DFT results

PET-OMat-S (machine-learned potential) run on Mg3H2Cl4 (No. 139) finished: GH = 13.88 GPa, Young's modulus (Voigt–Reuss–Hill average) = 35.20 GPa, C11 = 49.75 GPa, C12 = 19.17 GPa, C13 = 6.26 GPa, C33 = 64.38 GPa
PET-OMAD-S (machine-learned potential) run on WMoSi4 (tungsten molybdenum silicide) (No. 65) finished: GH = 164.1 GPa, Young's modulus (Voigt–Reuss–Hill average) = 390.3 GPa
PET-OMAD-S (machine-learned potential) run on Sn3Ge6SeS5Te3 (No. 157) finished: GH = 22.06 GPa, Young's modulus (Voigt–Reuss–Hill average) = 56.14 GPa, maximum zone-centre phonon frequency ω_max of the modelled cell = 230.0 cm^-1, excess enthalpy over a mechanical mixture of P3m1 SnGe2Se2Te and P3m1 SnGe2S2Te = -1.008 meV per atom, Hill-averaged Poisson ratio = 0.273, longitudinal sound speed in the polycrystalline material = 3.558 km s⁻¹
PET-MAD-S 1.6 (machine-learned potential) run on TaNb2V3N6 (tantalum niobium vanadium nitride) (No. 157) finished: GH = 43.44 GPa, Young's modulus (Voigt–Reuss–Hill average) = 122.7 GPa, maximum zone-centre phonon frequency ω_max of the modelled cell = 632.7 cm^-1, excess enthalpy over a mechanical mixture of P3m1 NbVN2 and P3m1 TaVN2 = -3.364 meV per atom
MACE-MPA-0 (machine-learned potential) run on Li4MgHg3 (Im-3m) finished: GH = 16.01 GPa, Young's modulus (Voigt–Reuss–Hill average) = 40.34 GPa, maximum zone-centre phonon frequency ω_max of the modelled cell = 345.9 cm^-1, excess enthalpy over a mechanical mixture of Pm-3m LiHg and Pm-3m LiMg = -10.75 meV per atom, Hill-averaged Poisson ratio = 0.260, longitudinal sound speed in the polycrystalline material = 2.581 km s⁻¹
SevenNet-l3i5 (machine-learned potential) run on Zr3WTiC5 (zirconium tungsten titanium carbide) (No. 160) finished: GH = 146.1 GPa, Young's modulus (Voigt–Reuss–Hill average) = 368.3 GPa, C11 = 445.0 GPa, C12 = 153.2 GPa, C13 = 178.2 GPa, C33 = 400.5 GPa
PET-OMat-S (machine-learned potential) run on Hf2MoWFe8 intermetallic (No. 156) finished: GH = 63.77 GPa, Young's modulus (Voigt–Reuss–Hill average) = 165.9 GPa, maximum zone-centre phonon frequency ω_max of the modelled cell = 342.1 cm^-1, excess enthalpy over a mechanical mixture of P63mc HfWFe4 and P63mc HfMoFe4 = -0.097 meV per atom
GFN1-xTB (tight binding) run on rock-salt AlAs (Fm-3m) finished: GH = 32.44 GPa, Young's modulus (Voigt–Reuss–Hill average) = 87.06 GPa, C11 = 200.4 GPa, C12 = 37.43 GPa, C44 = 15.53 GPa, Hill-averaged Poisson ratio = 0.342 [experimental value: AlAs (F-43m): shear modulus 42.4 GPa, Young's modulus 116 GPa, Poisson's ratio 0.27]
PET-OMat-S (machine-learned potential) run on K2LiP (potassium lithium phosphide) (No. 63) finished: GH = 10.70 GPa, Young's modulus (Voigt–Reuss–Hill average) = 26.90 GPa, maximum zone-centre phonon frequency ω_max of the modelled cell = 509.8 cm^-1
MACE-MPA-0 (machine-learned potential) run on Al5NbC6 (aluminum niobium carbide) (No. 12) finished: GH = 61.65 GPa, Young's modulus (Voigt–Reuss–Hill average) = 165.3 GPa, maximum zone-centre phonon frequency ω_max of the modelled cell = 602.1 cm^-1, Hill-averaged Poisson ratio = 0.341, longitudinal sound speed in the polycrystalline material = 7.952 km s⁻¹, transverse acoustic velocity vT in polycrystalline form = 3.910 km s⁻¹
PBE+D3(BJ) run on Ba2LaSbO6 (No. 12) finished: GH = 32.02 GPa, Young's modulus (Voigt–Reuss–Hill average) = 88.00 GPa, Hill-averaged Poisson ratio = 0.374, longitudinal sound speed in the polycrystalline material = 5.009 km s⁻¹, transverse acoustic velocity vT in polycrystalline form = 2.245 km s⁻¹
DFT-PBEsol run on In3Ga2P3As2 (No. 160) finished: GH = 34.26 GPa, Young's modulus (Voigt–Reuss–Hill average) = 87.68 GPa, C11 = 116.6 GPa, C12 = 42.96 GPa, C13 = 36.50 GPa, C33 = 132.1 GPa